First-principles data

O-back-bonded Si dangling bond (two Si neighbours plus one O) near SiO$_{2}$ on Si(001), model 3, 0.7 Å into the Si from interface 2, total charge -1, reaction: Si-H + H in a bond of the channel → bare Si + H2 | r2SCAN meta-GGA (remark: one path at one site in one model; the bonds that change differ from those named; the same calculation in HSE06 missed its lab check) | energy of the initial state relative to the neutral dangling bond alone, H2 in the gas and an electron at the conduction edge of Si 0.03 eV